Simulation summary

1. Ti3NbAl2C2 [P3m1]: SevenNet-l3i5 (machine-learned potential) formation energy -0.73 eV/atom
2. hafnium nitride [No. 194], neutral v(Hf), 36 atoms per supercell: DFT-PBEsol mean outward shift of the defect site's first shell of neighbours 0.095 Å, largest shift of a host atom 0.098 Å